Calculated properties

Formula	Space group	System	Theory	Remark	Result
yttrium lutetium nitride (YLuN2)	No. 123	-	WC	doubtful	modulus of rigidity (Hill average) 139.1 GPa; polycrystalline Young's modulus (Hill) 329.5 GPa; Voigt-Reuss-Hill Poisson ratio ν_VRH 0.184; polycrystalline longitudinal sound velocity 6.391 km s⁻¹; polycrystalline shear wave velocity 3.976 km s⁻¹; elastic-constant Debye temperature TD 544.3 K
InBPSb	No. 156	-	PET-OMat-S+D3(BJ) (machine-learned potential)	-	average volume per atom 21.6 Å³/atom
barium strontium zinc arsenide (BaSrZnAs2)	No. 156	(11-20)-oriented surface, 6.6 Å thick film	DFT-PBEsol	-	calculated lowest direct bandgap 0.944 eV
CsCl-type AgLi	No. 221	-	AM05	-	electronic DOS in a window of about ±0.4 eV centered on the Fermi energy 0.266 states/eV per atom